DFT results

a calculation of effective masses (r2SCAN on HSE06's structure, without spin-orbit coupling) run on tetragonal hafnium oxide finished: magnitude of the exchange splitting of the valence band edge = 0.00 eV